Computed values

[r2SCAN+U] PdV₂O₆ [P4₂/mnm]: atomic volume = 10 Å³/atom
[r2SCAN+D4] 1T-ZrTe₂ [P3̄m1]: ρ = 6.08 g/cm^3, energy relative to competing phases = -78 meV atom⁻¹, DOS(E_F) = 0.17 per eV per atom; vs experimental value: density = 6.38 g/cm³
[r2SCAN] Hf₃Zr₂Si₄ [P2₁/c], (102)-oriented surface: surface energy σ = 2.0 J/m^2
[MPB, on r2SCAN with the gap of HSE06] ordered Sn₀.₂₅Si₀.₇₅O₂ [P3₂21]: shortest wavelength with anomalous dispersion in a waveguide = 762 nm
[r2SCAN] PdGeS [Pca2₁]: computed direct gap E_g^dir = 0.71 eV
[r2SCAN+rVV10] Zn₃Al₂SeS₅ [R3]: ρ = 3.53 g/cm^3, energy relative to competing phases = 41 meV atom⁻¹, atomisation energy per atom = 3.85 eV per atom
[r2SCAN] K₃Nb(O₂)₄ [I4̄2m]: magnetic moment = 0.0 Bohr magnetons per atom
[the bands' velocities (r2SCAN, with PBEsol's spin-orbit correction)] Hf₃AlO [Cmcm]: ħω_p (r²SCAN) = 3.54 eV
[r2SCAN] Sr2Cu15Zn2 [R-3m], (01-12) surface: work function Φ = 3.5 eV
[r2SCAN] ordered Mg₁.₅Zn₀.₅Au [P3̄m1], (0001)-oriented surface (remark: perhaps lowered by a distortion): surface energy σ = 0.9 J/m^2
[r2SCAN] ScMo2O6 [P42/mnm]: atomic volume = 11 Å³/atom
[r2SCAN] antiperovskite K₃AuO: ρ = 3.85 g/cm^3, energy relative to competing phases = 12 meV atom⁻¹, atomisation energy per atom = 2.59 eV per atom
[r2SCAN] Zr₂NbSi₂ [P4/mbm], (310)-oriented surface: surface energy σ = 2.4 J/m^2
[Boltzmann equation in r2SCAN+rVV10, with Hg's mass set to 65.4] HgBeTe₂ [I4̄2d], temperature: 300, mass of: Hg, mass: 65.4: relative coherence contribution to the lattice thermal conductivity at 300 K (BTE, r2SCAN, one element's mass changed) = 2.83 %, relative weight of four-phonon processes in the scattering of heat-conducting phonons at 300 K after changing the mass of one atomic species (r2SCAN Boltzmann transport) = 23.0 %, phonon mean free path at 50% cumulative lattice thermal conductivity at 300 K (BTE, r2SCAN, one element's mass changed) = 63.0 nm, lattice thermal conductivity along the a axis at 300 K from the Boltzmann transport equation in r2SCAN with the atomic mass of one element changed = 3.68 W m⁻¹ K⁻¹, phonon thermal conductivity along the b axis at T = 300 K from r²SCAN Boltzmann transport calculations with the mass of one atomic species modified = 3.68 W m⁻¹ K⁻¹, phonon thermal conductivity in the c direction at 300 K from the BTE with r2SCAN force constants and one element assigned a different mass = 3.00 W m⁻¹ K⁻¹
[Boltzmann equation in PET-MAD, on a structure that the potential relaxed and DFT didn't] baddeleyite-type TaON, temperature: 300, grain: 20: isotropic average of the lattice thermal conductivity κ_l at 300 K from MLP-based BTE calculations = 21.21 W m⁻¹ K⁻¹, lattice thermal conductivity along the most conductive direction at 300 K from the Boltzmann transport equation with a machine-learned potential = 22.25 W m⁻¹ K⁻¹, κ_L along the lowest-κ direction at 300 K (MLIP, BTE) = 19.87 W m⁻¹ K⁻¹, highest-to-lowest directional ratio of lattice thermal conductivity κ_l at 300 K obtained by solving the BTE with a machine learning potential (MLP) = 1.12, isotropic average of κ_l at 300 K in the absence of isotopic disorder (MLFF-based Boltzmann transport calculation) = 21.22 W m⁻¹ K⁻¹, MLIP-predicted mean relative line width of the phonon modes at 300 K from the Peierls-Boltzmann equation = 0.95 %
[r2SCAN] GdNi2 [Fd-3m], (331) surface: work function Φ = 3.2 eV
[r2SCAN+rVV10] Magnéli phase V₅O₉: bulk modulus K = 219 GPa
[HSE06 with spin-orbit coupling] Bi₂SnSe₄ [R3̄m]: topologically nontrivial band gap calculated with HSE06 = 0.00 eV
[r2SCAN+rVV10] ordered BeSiAs₁.₅P₀.₅ [C2]: computed direct gap E_g^dir = 1.28 eV
[r2SCAN+U+rVV10] Ti₂GeO₆ [P4₂/mnm]: computed E_g = 2.0 eV
[r2SCAN+rVV10] SrAs₂P [C2/m]: rigidity modulus = 26 GPa, Young modulus = 66 GPa
[r2SCAN] Ti8Al4CN3 [P-3m1]: magnetic moment = 0.0 Bohr magnetons per atom
[HSE06] LiGe₃SbTe₅ [R3m]: HSE06 maximum zone-center phonon frequency without the non-analytical term correction = 238 cm^-1, IR intensity of the strongest mode (HSE06) = 5140 km/mol per formula unit, volume-normalized sum of all IR mode intensities calculated with HSE06 = 38.36 km/mol per Å³, HSE06 intensity of the strongest IR band as a share of the total IR intensity = 49 %, HSE06 frequency of the most intense IR mode = 51 cm^-1
[r2SCAN with the gap of HSE06, with independent particles] InRuO4 [P2/c]: extinction coefficient k of the film at 365 nm = 1.06, Re(ñ) of the film at 365 nm = 2.49